{"compound": "lithium calcium germanate", "space_group": "I-42m, tetragonal", "system": "(100) facet, 7.7 Å slab", "method": "PBE", "ionization energy [eV]": 7.00}
{"compound": "α-PbO2-type germanium oxide", "system": "(100) facet, 4.3 Å slab", "method": "PBEsol", "ionization energy [eV]": 8.18}
{"compound": "MoSSe", "space_group": "P-3m1, trigonal", "system": "isolated sheet, 1-layer slab", "method": "LDA", "remark": "doubtful", "ionization energy [eV]": 6.24}
{"compound": "Pb2Sn2S3O", "system": "sheet", "method": "PBEsol", "ionization energy [eV]": 4.32}
{"compound": "GaNO4", "space_group": "I-4, tetragonal", "system": "(100) facet, 4.5 Å slab", "method": "PBE", "ionization energy [eV]": 7.46}
{"compound": "Hg2ZnTe3", "space_group": "Imm2, orthorhombic", "system": "(010) facet, 13.8 Å slab", "method": "PBEsol", "ionization energy [eV]": 4.99}
{"compound": "silicon dioxide", "system": "thin (110)-oriented layer, ca. 12 Å thick", "method": "PBE", "ionization energy [eV]": 8.09}
{"compound": "HfZrSe4", "system": "sheet", "method": "HSE06", "ionization energy [eV]": 5.96}
{"compound": "ScNbO4", "space_group": "I41/a", "system": "(001) surface, 10.6 Å film", "method": "PBEsol", "ionization energy [eV]": 7.65}
{"compound": "In4AlP4Sb", "space_group": "Cm, monoclinic", "system": "(010) facet, 8.4 Å slab", "method": "PBEsol", "ionization energy [eV]": 5.09}
{"compound": "Cd5S3Te2", "space_group": "I-4m2", "system": "(100) surface, 8.8 Å film", "method": "PBE", "ionization energy [eV]": 5.32}
{"compound": "AlSb", "system": "(110) film, about 9 Å thick", "method": "r2SCAN", "ionization energy [eV]": 5.08}
{"compound": "InAl2PAs2", "space_group": "I-4m2", "system": "(100) surface, 4.1 Å film", "method": "LDA", "ionization energy [eV]": 5.47}
{"compound": "Mo3Se2STe3", "system": "isolated sheet", "method": "rSCAN", "remark": "doubtful", "ionization energy [eV]": 4.91}
{"compound": "α-stannous oxide", "system": "isolated sheet, 1-layer slab", "lab value": "SnO (P4/nmm): ionisation energy 4.65 eV (film, p-type, measured in air, photoelectron spectroscopy in air)", "method": "PBEsol", "ionization energy [eV]": 5.47}
{"compound": "Sc2O3", "space_group": "R-3c", "system": "(0001) surface, 7.1 Å film", "method": "PBEsol", "ionization energy [eV]": 8.38}